Simulation summary

CTi3Zn (space group R-3m) was studied in r²SCAN+D3(BJ), where its mean atomic volume equals 14.0 Å³ per atom. C4Si2TaZr (space group P1) was studied in DFT-PBEsol, where its mean atomic volume equals 12.1 Å³ per atom. Within r²SCAN+SOC, RhSi2Ti2 (space group P4/mbm) is found to have a mean atomic volume of 14.5 Å³ per atom. Within PET-OMat-S (machine-learned potential), NVZr3 (space group C2/m) is found to have a mean atomic volume of 17.8 Å³ per atom.